When Br incorporated on the Cl sublattice in Ag2ClF2 (Fddd, #70) (1 in 6) is calculated with DFT (PBEsol), the average DOS within approximately ±0.4 eV of the Fermi level is 0.519 states/eV per atom.
We ran r2SCAN meta-GGA on Cs incorporated on the Ba sublattice in cubic perovskite BaMoO3 (1 in 8) and found that its average DOS within approximately ±0.4 eV of the Fermi level is 0.374 states/eV per atom.
When Cr incorporated on the Mn sublattice in WMn2 (Fd-3m, #227) (1 in 16) is calculated with DFT (PBEsol), the average DOS within approximately ±0.4 eV of the Fermi level is 1.282 states/eV per atom.
We ran HSE12 on a neutral Hf vacancy (site 1 of 4) in Hf4ZrS9Te (P3m1) (45-atom cell) and found that its average DOS within approximately ±0.4 eV of the Fermi level is 0.034 states/eV per atom.
When C54-TiSi2 is calculated with r2SCAN meta-GGA, the average DOS within approximately ±0.4 eV of the Fermi level is 0.336 states/eV per atom.
We ran HSE06 hybrid DFT on Zn incorporated on the Si sublattice in BaCuAlSi2 (I-4m2, #119) (1 in 10) and found that its average DOS within approximately ±0.4 eV of the Fermi level is 0.166 states/eV per atom.
We ran HSE06 hybrid DFT on a neutral missing W atom (site 1 of 2) in Ta5W2VC8 (Cm, #8) (48-atom cell) (remark: doubtful: the average over energy may be far from the value at the Fermi level itself, and can even change the other way) and found that its average DOS within approximately ±0.4 eV of the Fermi level is 0.258 states/eV per atom.
When a neutral Nb-on-Ta antisite (site 4 of 4) in Ta8Nb5 (P-1, #2) (26-atom cell) is calculated with r2SCAN meta-GGA, the average DOS within approximately ±0.4 eV of the Fermi level is 1.259 states/eV per atom.
We ran BEEF-vdW on Ti5V2C3 (R-3m, #166) and found that its average DOS within approximately ±0.4 eV of the Fermi level is 0.876 states/eV per atom.
When neutral interstitial N in CaW2B6 (Immm, #71) (27-atom cell) is calculated with r2SCAN meta-GGA, the average DOS within approximately ±0.4 eV of the Fermi level is 0.253 states/eV per atom.
We ran HSE06 hybrid DFT on Pt4Ag5 (I4/mmm, #139) and found that its average DOS within approximately ±0.4 eV of the Fermi level is 0.423 states/eV per atom.
We ran OFR2 on TiCo4Cu (F-43m, #216) (remark: doubtful) and found that its average DOS within approximately ±0.4 eV of the Fermi level is 1.068 states/eV per atom, its spin polarization near the Fermi level is -55.54 % and its largest single-site spin moment (m_max) is 1.315 μB.
When cubic Laves phase TiCo2 is calculated with HSE12s, the average DOS within approximately ±0.4 eV of the Fermi level is 0.839 states/eV per atom.
We ran r2SCAN+D3(BJ)-ATM on La2GaAl7 (P4mm, #99) and found that its average DOS within approximately ±0.4 eV of the Fermi level is 0.440 states/eV per atom.
When Si incorporated on the Ga sublattice (next to 4 Ir) in Ir2RhGa6 (P-3m1, #164) (1 in 24) is calculated with MS-PBEl, the average DOS within approximately ±0.4 eV of the Fermi level is 0.419 states/eV per atom.
When Y3Ru3Zn8 (C2/m, #12) is calculated with optB88-vdW, the average DOS within approximately ±0.4 eV of the Fermi level is 0.620 states/eV per atom.